Computed values

With HSE06, we obtain for AuCu3N in Pm-3m, #221 (remark: without LO-TO splitting) a highest zone-center phonon of 556 cm⁻¹.
With rev-vdW-DF2, we obtain for Ca2Au in Cmce (remark: without LO-TO splitting) a highest zone-center phonon of 179 cm⁻¹.
With PBEsol, we obtain for AlInSb2 in P-4m2, #115 (+1.6% biaxial strain parallel to (001), zero out-of-plane strain) (remark: without LO-TO splitting) a highest zone-center phonon of 305 cm⁻¹.
Calculations on YCo3B2 in P6/mmm (at 5 GPa) with HSE06 (remark: without LO-TO splitting) yield a highest zone-center phonon of 614 cm⁻¹.